Zn<sub>4</sub>SeS<sub>2</sub>Te [Cm] by r2SCAN+SOC (remark: doubtful: it includes the strain energy of another functional's geometry) => formation energy from the elements -0.8 eV per atom
AgCuTlInSe4 [I-4] by DFT-HSE06 => formation energy from the elements -0.4 eV per atom
Hf<sub>2</sub>CuAs<sub>3</sub> [P-4m2] by WC => formation energy from the elements -0.7 eV per atom
chalcopyrite CdGeAs2 [I-42d] by vdW-DF3-opt1 => formation energy from the elements 0.0 eV per atom; vs experiment: formation enthalpy = -64.8 kJ/mol